DFT results

PET-OMat-S (machine-learned potential) predicts that the (11-20) surface of ScAlN2 (R-3m) (6.1 Å film) has a surface energy of 2.29 J m⁻².
r2SCAN+D3(BJ) predicts that the (010) surface of orthorhombic CaCl2 (Pnnm) (16.2 Å film) (remark: doubtful: it includes the strain energy of another functional's geometry) has a surface energy of 0.41 J m⁻².
r²SCAN gives the (001) surface of cotunnite-type ZrO2 (Pnma) (12.9 Å film) (remark: doubtful: it includes the strain energy of another functional's geometry) a surface energy of 1.26 J m⁻². In the lab, ZrO2 (monoclinic, P21/c) shows a mean surface energy of 3.4 J/m² (surface enthalpy, anhydrous surface, averaged over facets, calorimetry on nanoparticles).
LDA predicts that a (11-20) slab of HgZnSeTe (#160) (film 8.5 angstroms in thickness) has a surface energy of 0.20 J m⁻².
GGA-PBEsol gives the (010) surface of Cd3ZnS2Se2 (Cm) (6.2 Å film) a surface energy of 0.38 J m⁻².
GGA-PBE predicts that the (11-20) surface of AlB2P2As (P3m1) (7.0 Å film) has a surface energy of 0.85 J m⁻².
r²SCAN gives a (001) slab of Al4GeO8 (#12) (film 22.8 angstroms in thickness) (remark: doubtful: it includes the strain energy of another functional's geometry) a surface energy of 1.74 J m⁻².
GGA-PBEsol predicts that the (001) surface of HfTa2Si6 (C222) (13.3 Å film) has a surface energy of 2.61 J m⁻².
revPBE+D3(BJ) gives a (010) slab of CdHg2Te3 (#44) (film 20.8 angstroms in thickness) (remark: doubtful: the reference from which the result counts may be unsound) a surface energy of 0.43 J m⁻².
PET-MAD-S 1.6 (machine-learned potential) predicts that the (10-10) surface of ZrRe2 (P63/mmc) (13.7 Å film) has a surface energy of 2.90 J m⁻².
PET-OMat-S+D3(BJ) (machine-learned potential) gives a (100) slab of MgCd4S4Te (#119) (film 6.4 angstroms in thickness) a surface energy of 0.55 J m⁻².
PBE+D3(BJ) gives a (110) slab of potassium hydrogen sulfide (#11) (film 9.5 angstroms in thickness) (remark: doubtful: it includes the strain energy of another functional's geometry) a surface energy of 0.22 J m⁻².
r²SCAN predicts that a (010) slab of GaAlO3 (#9) (film 8.4 angstroms in thickness) has a surface energy of 1.19 J m⁻².
PET-OMat-S (machine-learned potential) predicts that a (11-20) slab of NbVN2 (#187) (film 8.6 angstroms in thickness) has a surface energy of 2.13 J m⁻².
PBE+D3 gives a (110) slab of Cs2RbI3 (#139) (film 3.8 angstroms in thickness) (remark: doubtful: it includes the strain energy of another functional's geometry) a surface energy of 0.15 J m⁻².
MEAM (force field) predicts that a (101) slab of γ-titanium aluminide (film 11.5 angstroms in thickness) has a surface energy of 1.49 J m⁻².
EAM (force field) gives the (0001) surface of AuAg3 (P63/mmc) (9.4 Å film) a surface energy of 0.94 J m⁻².
GGA-PBE predicts that a (001) slab of hübnerite (manganese tungstate) (film 5.0 angstroms in thickness) (remark: doubtful: it includes the strain energy of another functional's geometry) has a surface energy of 0.62 J m⁻².
LDA predicts that the (110) surface of L10 NiFe (P4/mmm) (10.7 Å film) (remark: doubtful: it includes the strain energy of another functional's geometry) has a surface energy of 2.99 J m⁻².
PET-MAD-S 1.6 (machine-learned potential) predicts that the (010) surface of NbVO5 (Cm) (5.6 Å film) has a surface energy of 0.55 J m⁻².
PET-MAD-S 1.6 (machine-learned potential) gives a (100) slab of WHfO4 (#31) (film 4.6 angstroms in thickness) a surface energy of 1.92 J m⁻².
GGA-PBEsol predicts that a (0001) slab of germanium (#194) (film 12.4 angstroms in thickness) (remark: doubtful) has a surface energy of 0.50 J m⁻². In experiments on Ge (Fd-3m), the surface energy is 1.06 J/m² ({111} implied).
PBE+D3 predicts that a (0001) slab of beta-tin nitride (film 5.2 angstroms in thickness) (remark: doubtful: it includes the strain energy of another functional's geometry) has a surface energy of 1.68 J m⁻².
PET-OMAD-S (machine-learned potential) predicts that a (010) slab of WMo (#65) (film 4.5 angstroms in thickness) has a surface energy of 3.12 J m⁻².